{"formula": "Mg₂Au₂Al", "sg": "#127", "xc": "r2SCAN", "reflectance (450 nm) [%]": 82, "reflectance (550 nm) [%]": 81, "reflectance (633 nm) [%]": 85, "reflectance (650 nm) [%]": 86}
{"formula": "Ni4In2N", "sg": "I4/mmm", "xc": "r2SCAN", "reflectance (450 nm) [%]": 45, "reflectance (550 nm) [%]": 41, "reflectance (633 nm) [%]": 49, "reflectance (650 nm) [%]": 51}
{"formula": "TlHfH₂Cl₈", "sg": "#12", "xc": "r2SCAN+rVV10", "reflectance (450 nm) [%]": 11, "reflectance (550 nm) [%]": 10, "reflectance (633 nm) [%]": 9, "reflectance (650 nm) [%]": 9}
{"formula": "Sr₃ZnO", "sg": "#221", "xc": "r2SCAN+rVV10", "reflectance (450 nm) [%]": 33, "reflectance (550 nm) [%]": 34, "reflectance (633 nm) [%]": 33, "reflectance (650 nm) [%]": 33}